When an antimony substitutional on tellurium (SbTe) in CdTe (cadmium telluride) (on 1 of 16 sublattice sites) is calculated with PBE, the lattice parameter a is 6.613 Å, the average nearest-neighbor distance at the 4-coordinate dopant site is 2.787 Å and the change in cell volume per atom is -0.232 %. We ran r²SCAN+rVV10 on Pd substituting for Pt (next to 4 Ge, 4 Pt and 2 Si) in Pt3NiSiGe3 (Pm) (16.7% Pd) and found that its density of states N(E) averaged over approximately EF ± 0.4 eV is 0.276 states/eV per atom.